First-principles data

- low-density a-InGaZnO₄ (ρ = 5.53 g/cm³), O atom (bonded to 2 In and 2 Zn; 3.59 Å from the defect) at an O vacancy (charge 0; the missing O was bonded to 3 In and 1 Zn; nearest metals In at 1.7 Å, Zn at 2.0 Å, In at 2.5 Å, In at 2.9 Å and In at 2.9 Å): r2SCAN (remark: such values missed their lab check; a learned potential made the glass) ¹⁷O QCC (C_Q) 2.28 MHz, quadrupole asymmetry parameter η 0.61